r²SCAN+rVV10 predicts that Fm-3m ScS(100) on Fm-3m NaF(100) has a closest atomic contact across the interface of 2.98 Å and an interface dipole barrier of 0.668 eV.

r²SCAN+rVV10 gives Ni(100) deposited on NaTmS₂(101̄4) a closest atomic contact across the interface of 2.32 Å and an interface dipole barrier of 1.73 eV.

r²SCAN+rVV10 gives Fm-3m ScAs(100) on Fm-3m MgO(100) a closest atomic contact across the interface of 2.11 Å and an interface dipole barrier of 1.03 eV.

r²SCAN+rVV10 predicts that Ta₂Ni(110) deposited on FeAs₂(101) has a closest atomic contact across the interface of 2.40 Å and an interface dipole barrier of -0.822 eV.